Simulation summary

When the (011) surface of Ti3GaN [Cmcm] is calculated with r²SCAN, the surface energy per unit area is 2.16 J/m^2. When A15 Mo<sub>3</sub>Ge is calculated with r²SCAN, the proportion of the positive part of the thermal expansion coefficient α at 300 K cancelled by phonons with Grüneisen parameter γ < 0, from the r2SCAN functional is 0.00 %, the mean linear thermal expansion coefficient at 300 K within the full quasi-harmonic approximation (r2SCAN) is 6.6 ppm/°C and the r2SCAN thermal pressure coefficient in the high-temperature limit is 5.09 MPa/K. When Y3ScO6 [Ia-3] (temperature: 300) is calculated with Boltzmann equation in the hybrid HSE06, the average κ<sub>L</sub> at 300 K (HSE06, BTE) is 8.35 W m⁻¹ K⁻¹, the HSE06 Boltzmann-transport lattice thermal conductivity κ<sub>l</sub> along the poorest-conducting direction at 300 K is 8.35 W m⁻¹ K⁻¹, the κ<sub>L</sub> anisotropy (max/min) at 300 K from the HSE06 phonon BTE is 1.00, the average fractional linewidth Γ/ω at T = 300 K from the HSE06 phonon BTE is 1.82 % and the off-diagonal share of the lattice thermal conductivity at 300 K in an HSE06 BTE calculation is 9.84 %. When Ca<sub>2</sub>SrO<sub>3</sub> [P-3m1] is calculated with r²SCAN, the average volume per atom is 14.9 Å³/atom. We ran r2SCAN+rVV10 on BiBa<sub>3</sub>BO<sub>3</sub> [P6<sub>3</sub>/mmc] and found that its ρ is 5.67 g/cc, its energy relative to the most stable decomposition products is -42 meV/atom and its E<sub>coh</sub> per atom is 5.54 eV atom⁻¹. When NbMoB3 [Cmcm] is calculated with r²SCAN, the r2SCAN electron-phonon resistivity at 300 K in the lowest-resistivity direction, including any SOC correction is 13.95 μΩ cm. When ZnMgTe<sub>2</sub> [P-4m2] is calculated with r2SCAN+rVV10, the average volume per atom is 30.7 Å³/atom. When a (103)-oriented AlGa<sub>3</sub>Mg<sub>3</sub> surface [Imm2] is calculated with r²SCAN, the surface energy per unit area is 0.73 J/m^2. When orthorhombic ZrSrO<sub>3</sub> [Pnma] is calculated with r2SCAN+rVV10, the ΔH<sub>f</sub> is -3.66 eV atom⁻¹. When it is measured, the formation enthalpy is -422.6 kcal/mol (298 K). We ran r2SCAN+U on Li<sub>3</sub>V<sub>2</sub>H<sub>2</sub>P<sub>4</sub>O<sub>16</sub> [P1] and found that its ρ is 3.04 g/cc and its energy relative to the most stable decomposition products is 21 meV/atom. We ran HSE06+D3 on cesium fluorochromate [Cc] and found that its average volume per atom is 19.2 Å³/atom. We ran r²SCAN on Ba6IrPd2 [Pnnm] (remark: the magnetic order is undecided) and found that its net magnetization is 0.05 Bohr magnetons per atom.